Computed values

Calculations on Lu2MgCrO6 (P-1) with r2SCAN+U yield a ΔHf of -3.14 eV per atom.

With r2SCAN meta-GGA, we obtain for Sr3B2S6 (C2/m) a ΔHf of -1.53 eV per atom.

With r2SCAN meta-GGA, we obtain for NaAmO2(CO3) (P63/mmc) a ΔHf of -2.07 eV per atom.

With r2SCAN+U+rVV10, we obtain for Cs2LiTiCl6 (Immm) a ΔHf of -2.17 eV per atom.

With r2SCAN meta-GGA, we obtain for NbNi6Ga (P4/mmm) a ΔHf of -0.30 eV per atom.

With r2SCAN meta-GGA, we obtain for Pt6CuGa (P4/mmm) a ΔHf of -0.27 eV per atom.

With r2SCAN+rVV10, we obtain for Ca2SnTe3 (P-3m1) a ΔHf of -1.34 eV per atom.

Calculations on Li3MgNi3O8 (P1) with r2SCAN+U yield a ΔHf of -1.55 eV per atom.